{"compound": "PdInSe2", "space_group": "R-3m", "method": "DFT-r2SCAN", "density [g/cm³]": 7.54, "energy above competing phases [meV/atom]": 153, "cohesive energy [eV/atom]": 3.31, "states at Fermi level [per eV per atom]": 0.52}
{"compound": "Si5B11C5P11", "space_group": "Pmm2", "method": "r2SCAN+rVV10", "density [g/cm³]": 3.06, "energy above competing phases [meV/atom]": 47, "cohesive energy [eV/atom]": 5.74}
{"compound": "K4IrCuSn9", "space_group": "I4mm", "method": "r2SCAN+rVV10", "density [g/cm³]": 4.84, "energy above competing phases [meV/atom]": 82, "cohesive energy [eV/atom]": 3.30}
{"compound": "CsCe6O12", "space_group": "P-3m1", "method": "DFT-r2SCAN", "density [g/cm³]": 6.81, "energy above competing phases [meV/atom]": 6, "cohesive energy [eV/atom]": 6.62, "states at Fermi level [per eV per atom]": 0.61}